First-principles data

At the HSE06 hybrid DFT level, ordered Ga2.5Al0.5BN4 (space group P3m1, No. 156) shows a mean electron mass of 0.33 m_e.

At the GGA-PBEsol level, BaAl2Fe2O7 (space group P63/m) (at 4.5 GPa) (remark: doubtful: the gap is so narrow that the bands may be inverted) shows a mean electron mass of 3.38 m_e.

According to GGA-PBEsol, Sn2TiO4 (space group P4_2/mbc, No. 135) (-3% uniaxial strain parallel to [110]) has a mean electron mass of 1.36 m_e.

According to mTASK, Ga2S3 (space group I41md) (-2% uniaxial strain along [001]) has a mean electron mass of 0.69 m_e.